DFT results

r²SCAN + T-matrix and Boltzmann transport run on zinc-blende SiC, iodine incorporated on the carbon sublattice, charge +3, no free-carrier scattering (remark: this method missed its lab check on dopants that give free carriers; the defect's scattering is probably a little low; may not be converged in the phonon mesh) finished: lattice thermal conductivity at 300 K for a defect concentration of 1 × 10¹⁷ cm⁻³ = 499 W/(m·K), lattice thermal conductivity at 300 K for a defect concentration of 1 × 10¹⁸ cm⁻³ = 467 W/(m·K), phonon contribution to the thermal conductivity at 300 K with 1 × 10¹⁹ defects per cm³ = 361 W/(m·K), phononic thermal conductivity at 300 K with 1 × 10²⁰ defects per cubic centimeter = 172 W/(m·K)
HSE06 (partly with r²SCAN force constants) + T-matrix and Boltzmann transport run on w-AlN, manganese incorporated on the aluminum sublattice, neutral, 4 unpaired electrons, 1e20 defects/cm³, averaged over directions (remark: the same calculation in r2SCAN missed its lab check; leaves out scattering by the defect's spin or reorientation) finished: LTC at 300 K with the defect modelled solely by its mass difference ΔM = 230 W/(m·K), κ_lat at 300 K with the defect modeled as a pure force-constant perturbation = 179 W/(m·K)